DFT results

r2SCAN+rVV10+SOC predicts that Hf on the Al site in CsCl-type AlNi (3.12% Hf-doped) has a D(E) averaged from about 0.4 eV below to about 0.4 eV above E_F of 0.426 states/eV per atom.

DFT-LDA gives a neutral La-on-Pd antisite in tetragonal Al4Cu3La2Pd (P-4m2) (calculated in a cell of 40 atoms) a D(E) averaged from about 0.4 eV below to about 0.4 eV above E_F of 0.619 states/eV per atom.

GGA-PBEsol predicts that a neutral H interstitial in SrAg5Al7 (Cm) (26-atom cell) has a D(E) averaged from about 0.4 eV below to about 0.4 eV above E_F of 0.246 states/eV per atom.

MS-B86bl predicts that a neutral Si-on-Cr antisite in cubic CrFeSiV (F-43m) (calculated in a cell of 32 atoms) has a D(E) averaged from about 0.4 eV below to about 0.4 eV above E_F of 0.602 states/eV per atom, a spin polarization P close to the Fermi level of -52.65 % and a maximum local spin moment of 0.642 Bohr magnetons.

MS0 predicts that Hf on the Ta site (14-fold site) in orthorhombic Al3Ta5 (Fmmm) (site fraction 1/20) has a D(E) averaged from about 0.4 eV below to about 0.4 eV above E_F of 0.523 states/eV per atom.

HSE gives a neutral Br interstitial in hexagonal Br3Ru (P6_3/mcm) (calculated in a cell of 24 atoms) (remark: doubtful: the run may have ended in a false, metastable or unconverged electronic or spin state) a D(E) averaged from about 0.4 eV below to about 0.4 eV above E_F of 0.265 states/eV per atom.

HSE06+D3(BJ) predicts that Sb on the Te site (site 4 of 5) in trigonal Pt5S2Se3Te5 (P3m1) (site fraction 1/15) has a D(E) averaged from about 0.4 eV below to about 0.4 eV above E_F of 0.207 states/eV per atom.

HSE gives a neutral Ta monovacancy in orthorhombic As3Nb5P3Ta (Imm2) (calculated in a cell of 48 atoms) a D(E) averaged from about 0.4 eV below to about 0.4 eV above E_F of 0.256 states/eV per atom.